DFT results

At the HSE06 hybrid DFT level, the (100) surface of Hf2Nb2CN2 (space group Imm2) (8.8 Å film) shows a density of states within about 0.2 eV of the Fermi level of 0.294 states/eV per atom.
At the r2SCAN+SOC level, the BiSnPt₂ (11-20) surface (space group #187) (d_slab = 8.5 Å) (remark: doubtful) shows a density of states within about 0.2 eV of the Fermi level of 0.515 states/eV per atom.
According to HSEsol, the Sn₂V (0001) surface (space group #181) (d_slab = 9.7 Å) has a density of states within about 0.2 eV of the Fermi level of 0.368 states/eV per atom, a spin polarisation near the Fermi level of -51.15 % and a largest spin moment on one atom of 2.716 μB.
According to MS1, the InRh₃Mg₂ (101) surface (space group #123) (d_slab = 11.9 Å) has a density of states within about 0.2 eV of the Fermi level of 0.474 states/eV per atom.
According to vdW-DF3-opt1, NiIr₂ (space group #139) has a density of states within about 0.2 eV of the Fermi level of 1.309 states/eV per atom and a mean Fermi velocity of 4.008 10⁵ m/s.
At the HSE06 hybrid DFT level, the Cu₄As (110) surface (space group #87) (d_slab = 12.3 Å) shows a density of states within about 0.2 eV of the Fermi level of 0.182 states/eV per atom.
According to r2SCAN+SOC, Hf3CuC (space group Cmcm) has a density of states within about 0.2 eV of the Fermi level of 0.411 states/eV per atom.
According to AM05, the MoW₂Nb (010) surface (space group #71) (d_slab = 6.7 Å) has a density of states within about 0.2 eV of the Fermi level of 1.004 states/eV per atom.